Calculated properties

compound, symmetry, system, method, remark, result, measured
monoclinic Ga2Al2P3As, Pm, -, PBEsol, -, volume 21 A^3/atom, -
rhombohedral yttrium orthoaluminate, R-3c, "(11-20) surface plane, thickness t = 5.3 Å", CHGNet 0.3.0 (machine-learned potential), -, surface energy γ 0.9 J m⁻², -
monoclinic Al4PAsSb2, Cm, "(010) surface plane, thickness t = 8.3 Å", r2SCAN, -, EA 4.1 eV, -
monoclinic ordered Ge0.5Si0.5O2, P21, "(001) surface plane, thickness t = 21.1 Å", HSE06@PBE, -, EA 4.7 eV, -
monoclinic WReS4, Cm, "two-dimensional structure, 1-layer-thick film", PBE+D3(BJ), -, mean density of states in a window of roughly ±0.2 eV centred on EF 0.488 states/eV per atom, -
rutile-type silicon dioxide, -, "(001) surface plane, thickness t = 5.4 Å", PBE+D4, -, EA 3.7 eV, SiO2 (amorphous): electron affinity = 0.9 eV (298 K)
ordered MoSe0.5S1.5, -, two-dimensional structure, RPBE, -, electron band mass 0.52 m_0, -
monoclinic In2Ga2AlPAs4, Cm, -, r2SCAN, -, density ρ 4.953 g cm⁻³; mean distance to the closest neighbouring atom 2.465 Å; unit cell dimension a 21.30 Å; b 4.091 Å; cell length c 5.810 Å; interaxial angle β in the conventional cell 105.7 deg, -
orthorhombic TiW2, Fmmm, "(100) surface plane, thickness t = 4.8 Å", r2SCAN+rVV10, doubtful: it includes the strain energy of another functional's geometry, surface energy γ 3.5 J m⁻², -
Nb2Br3Cl5, P1, -, PET-MAD-S 1.6+D3(BJ) (machine-learned potential), -, volume 26 A^3/atom, -
orthorhombic FeScInS4, Imma, -, MACE-MPA-0 (machine-learned potential), -, G_VRH 25.31 GPa; isotropic Young's modulus in the Voigt–Reuss–Hill (VRH) scheme 68.45 GPa; highest Gamma-point phonon wavenumber of the calculated cell 307.2 cm-1; ΔE_mix vs. Fd-3m FeIn2S4 and Fd-3m FeSc2S4 21.26 meV per atom; isotropic Poisson ratio (VRH) 0.352; polycrystalline longitudinal elastic wave velocity vl 5.381 km/s, -
orthorhombic IrNiGeSi, Pmn21, "(100) surface plane, thickness t = 5.3 Å", WC, doubtful: it includes the strain energy of another functional's geometry, surface energy γ 2.0 J m⁻², -